{"formula": "initially bare Ge(100), with buckled dimers (p(2×2)), after adsorbing 12.5 F per nm²", "case": "1.28 nm² cell", "xc": "r2SCAN+rVV10", "remark": "a rebuilt layer, which a real surface needn't reach; from a provisional projection", "average F–Ge ICOHP of added F bonded to 2 Ge [eV]": -3.59, "avg. F-Ge bond order from ICOBI, added F on 2 Ge": 0.32}
{"formula": "a-SiO2 (4.1 OH/nm²)", "case": "etch step (*O)SiF3 + COF2(g) → *OCOF + SiF4(g) (COF2 breaking the last Si-O back bond; once the site has reacted with 2 HF), at the Si atom initially coordinated to three F at 1.56, 1.57 and 1.57 Å and one O at 1.60 Å, breaking the 1.60 Å bond, 1.45 nm² supercell", "xc": "r2SCAN+rVV10", "remark": "one patch of a glass that a learned potential made; one site of one small amorphous model; the surface is metastable, as it has a lower form", "Si-F distance at the transition state (a bond that the reaction forms) [Å]": 1.90, "O-C distance at the transition state (a bond that the reaction forms) [Å]": 1.64, "fluorine–carbon separation in the transition state for the bond that breaks [Å]": 1.60, "silicon–oxygen separation in the transition state for the bond that breaks [Å]": 1.73, "lower limit of the transition-state imaginary vibrational frequency [cm-1]": 286}
{"formula": "(0001)-oriented wurtzite AlN between short-circuited (110)-oriented MoSi2 electrodes", "case": "8 cation planes thick, tetragonal MoSi2 strained to fit the film, abrupt single-domain model", "xc": "RPBE on r2SCAN+rVV10 geometries", "remark": "not checked against measurements; an electrode reconstructed", "out-of-plane electric field in the film (negative when opposite to the polarization) [MV/cm]": -0.3}
{"formula": "Ti2N", "sg": "P42/mnm", "case": "O migration by the interstitial mechanism, at the highest saddle for diffusion along [001], O next to 4 Ti", "xc": "r2SCAN", "Bader charge on O [e]": -1.35, "volume of the O atom's Bader basin [Å^3]": 10.3}
{"formula": "the reaction 2 NH* → NH2* + N* on N-terminated ε-TaN(10-11)", "xc": "rev-vdW-DF2", "remark": "a much lower path may exist", "d(N–H) at the transition state for the bond being cleaved [Å]": 1.37, "N-H bond length in the transition state (forming bond) [Å]": 1.20, "magnitude of the imaginary vibrational wavenumber at the saddle point, slab kept rigid [cm-1]": 1072, "q_Bader(ads) at the TS [e]": -1.86, "zero-point energy contribution to the forward activation barrier [eV]": -0.08}
{"formula": "the gas-phase dissociative ionization e⁻ + HfCl3(OMe) → HfCl3⁺ + OCH3 + 2 e⁻", "xc": "r2SCAN-D4//ωB97X-D3(BJ)", "remark": "not checked against measurements", "thermodynamic energy threshold E_thr at 0 K [eV]": 12.96}
{"formula": "beta-Si3N4", "case": "boron-for-silicon substitution, charge state 0, Cs symmetry", "xc": "RPBE at r2SCAN's lattice", "⟨d(B–N)⟩ (defect B, 3 neighbors, 84-site cell, 1 k-point) [Å]": 1.594}
{"formula": "zinc-blende BAs", "case": "iron-for-boron substitution, +1 charge state, 1 × 10²⁰ defects per cm³, excluding phonon scattering by free carriers", "xc": "HSE06 (partly with r2SCAN force constants) + T-matrix and Boltzmann transport", "remark": "the same calculation in r2SCAN missed its lab check on dopants that give free carriers; from a small supercell, whose images affect the defect strongly", "mean phonon-defect scattering rate at 1.5 THz (mass perturbation only) [ns⁻¹]": 0.085, "mean phonon-defect scattering rate at 2 THz (mass perturbation only) [ns⁻¹]": 0.30, "mean phonon-defect scattering rate at 3 THz (mass perturbation only) [ns⁻¹]": 2.3, "mean phonon-defect scattering rate at 4 THz (mass perturbation only) [ns⁻¹]": 16, "mean phonon-defect scattering rate at 6 THz (mass perturbation only) [ns⁻¹]": 17, "mean phonon-defect scattering rate at 8 THz (mass perturbation only) [ns⁻¹]": 7.3}
{"formula": "amorphous indium gallium zinc oxide with an atomic ratio of In:Ga:Zn = 3:1:1", "case": "Ga atom (bonded to 5 O; to 4 O without the defect; 2.54 Å from the defect) at interstitial H (charge +1; as a hydroxyl; nearest metals Ga at 2.5 Å, Zn at 2.6 Å, In at 2.7 Å, In at 2.9 Å and In at 3.1 Å)", "xc": "r2SCAN", "remark": "not checked against measurements; a learned potential made the glass; without the cell's charged background, about 0.2 eV higher per unit of positive charge; with the core hole its sign may differ", "initial-state contribution to the Ga 1s binding energy shift from the average over Ga atoms in the defect-free film [eV]": 0.51, "initial-state contribution to the Ga 1s binding energy shift, referenced to the same atom with no defect present [eV]": 0.11}
{"formula": "B2* dissociation into 2 B* on the Co/Si-terminated CoSi(100) surface", "xc": "rev-vdW-DF2", "remark": "this method missed its lab check; the surface itself rearranges; the saddle has no imaginary mode on a rigid slab; a lower path, on which other bonds change too, may exist; the barrier may be far too high, as the path may not begin at the reactant's lowest pose", "activation energy (Ea) relative to the adsorbed reactant state [eV]": 2.06}
{"formula": "H2O adsorbed on Si(100)-(2×1) with one OH and one H per dimer, all OH on the same side of the row", "case": "molecular adsorption, coverage 0.85 nm⁻²", "xc": "r2SCAN+rVV10", "remark": "not checked against measurements", "Ead (negative values indicate attraction to the surface) [eV]": -0.70}
{"formula": "fourth intermediate in the aqueous cleavage of the Ge-O bond of Ge(OH)F2-OGe(OH)3 (a cluster model of GeO2) by OH⁻", "case": "3 further explicit waters, etchant at 1 mol/L, associative path; at this point: adduct", "xc": "B3LYP-D4/C-PCM", "germanium–oxygen separation along the bond to the leaving group [Å]": 1.855}
{"formula": "t-phase ZrO2 (space group P42/nmc) with 6.25 cation% Lu and 6.25 cation% Ta", "case": "fully relaxed Zr28Lu2Ta2O64 supercell, one special quasi-random structure", "xc": "LDA", "remark": "the same calculation in r2SCAN+rVV10 missed its lab check", "mean static dielectric constant at fixed strain": 45.2, "lowest principal static dielectric constant at constant strain": 23.7, "median principal value of the static relative permittivity tensor, constant strain": 51.9, "highest principal static k value at fixed strain": 60.2}
{"formula": "[WO2(C9H6NO)(OH)(H2O)] (solvent: water)", "case": "octahedral, singlet, ligand bound by 1 phenolic O and 1 ring N; ligand, in any protonation state: 8-hydroxyquinolinate", "xc": "ωB97M-V/SMD//B3LYP-D4 with 12 explicit outer waters", "Σq_IAO(outer H2O) [e]": 0.12}
{"formula": "antipolar orthorhombic (Pbca) ZrO2 with Gd on 6.25% of the cation sites and compensating vacancies on 1.56% of the O sites", "case": "clamped to the polar phase's (111) plane at +1% biaxial strain, in its own lowest orientation, one quasi-random Zr30Gd2O63 cell", "xc": "r2SCAN+rVV10", "remark": "not checked against measurements", "energy referenced to the polar Pca21 film [meV per formula unit]": -7.4}
{"formula": "amorphous WO3 surface bearing 4.1 OH groups per square nanometer, a model of the native oxide on W metal", "case": "reaction O-H* + Ru(tmm)(CO)3 → O-Ru(CO)3(tmm·H)* (Ru(tmm)(CO)3 = tricarbonyl(trimethylenemethane)ruthenium) at a full inhibitor layer of trimethoxy(propyl)silane (bound by Si(nPr)(OMe)3 + H* → SiC5H13O2* + CH4O; 2.0 per nm²), less one molecule per cell,, 1.46 nm² of surface per supercell", "xc": "r2SCAN+rVV10", "remark": "not checked against measurements; one patch of a glass that a learned potential made", "reaction energy with the products still adsorbed, referenced to the separated reactants [eV]": -0.63}
{"formula": "gas-phase DI process e⁻ + RhO(OH) → 2e⁻ + RhO⁺ + OH", "xc": "r2SCAN-D4//ωB97X-D3(BJ)", "remark": "not checked against measurements", "thermodynamic energy threshold E_thr at 0 K [eV]": 12.12}
{"formula": "non-crystalline In-Ga oxide of metal composition In:Ga = 3:1", "case": "O atom (of a hydroxyl; neighbours In at 2.19 Å (which has 6 O), In at 2.29 Å (6 O), In at 2.33 Å (6 O); H at 0.992 Å; 0.99 Å from the defect) at interstitial H (charge +1; as a hydroxyl; nearest metals In at 2.7 Å, In at 2.8 Å, In at 2.8 Å, In at 3.0 Å and In at 3.0 Å), convolved with a 1 eV broadening function, energies calibrated on the observed peak of ZnO", "xc": "r2SCAN with half a core hole", "remark": "such values missed their lab check; a learned potential made the glass; includes a lasting rearrangement of the glass", "oxygen K-edge XAS onset (0.25 Mb cross-section threshold) [eV]": 532.54, "O K-edge XAS centroid (528–548 eV) [eV]": 539.81, "position of the 1st of 2 absorption peaks at the O K edge [eV]": 534.5, "absorption peak position E_peak at the O K edge (peak 2 of 2) [eV]": 540.1}
{"formula": "Os", "sg": "P63/mmc, no. 194", "case": "isolated 4.1 nm thick (0001) slab, 19-monolayer film, J ∥ [1-100], 300 K", "xc": "PBEsol on rescaled r2SCAN geometries", "remark": "not checked against measurements; a lower magnetic state may have been missed", "Sharvin conductance per unit width with EF shifted by -0.2 eV [G₀/nm]": 62.6, "Sharvin conductance per unit width with EF shifted by -0.1 eV [G₀/nm]": 62.9, "Sharvin conductance per unit width with EF shifted by +0.1 eV [G₀/nm]": 64.1, "Sharvin conductance per unit width with EF shifted by +0.2 eV [G₀/nm]": 65.6}
{"formula": "Ni5Al3", "sg": "Cmmm, no. 65", "case": "Ni_Al-V_Al pair, with lattice parameters ordered a < b", "xc": "PBEsol", "remark": "not checked against measurements; a lower form of the defect may exist", "pair binding energy (positive = bound) for Al vacancy and Ni on Al's site [eV]": -0.06}
{"formula": "amorphous indium gallium zinc oxide with an atomic ratio of In:Ga:Zn = 1:1:2", "case": "O atom (neighbours Zn at 1.97 Å (which has 4 O), Zn at 2.00 Å (4 O), Zn at 2.01 Å (4 O), Zn at 2.03 Å (4 O)), non-defective cell, melt-quench realization 3", "xc": "r2SCAN ΔSCF", "remark": "not checked against measurements; a learned potential made the glass", "oxygen 1s core-level binding energy minus its mean value in the film without defects [eV]": -0.26}
{"formula": "regular homopolar Ge-Ge bond near the GeO2/Ge(001) interface", "case": "1.1 Å into the Ge from interface 1, total charge 0, reaction: Ge-Ge + H2O → Ge-OH + H-Ge", "xc": "HISS + transition-state theory with a kT/h prefactor", "remark": "one path at one site in one model; not checked against measurements", "log10 of the ZPE-corrected forward rate constant in s⁻¹ at 125 °C": -22.7, "log10 of the ZPE-corrected forward rate constant in s⁻¹ at 400 °C": -7.9, "log10 k_−1 (k_−1 in s⁻¹, reverse step, ZPE-corrected) at 125 °C": -3.6, "log10 k_−1 (k_−1 in s⁻¹, reverse step, ZPE-corrected) at 400 °C": 3.4}
{"formula": "gas-phase dissociative electron attachment e⁻ + InCl2(NMe2) → InCl(NMe2)⁻ + Cl", "xc": "ωB97M-V//ωB97X-D3(BJ)", "remark": "not checked against measurements", "thermodynamic energy threshold E_thr at 0 K [eV]": 1.21}
{"formula": "the reaction Ni(CH2CHCH2)(Cp)* → Ni(Cp)* + CH2CHCH2* on Ni(111)", "xc": "harmonic transition-state theory on RPBE//rev-vdW-DF2", "remark": "the path may rise further; only an estimate, as no saddle converged", "log10 of the reverse rate constant in s⁻¹ at 300 °C, per site at unit coverages": -4.1, "log₁₀ of the surface reaction probability per collision from the gas phase at 300 °C": -14.1}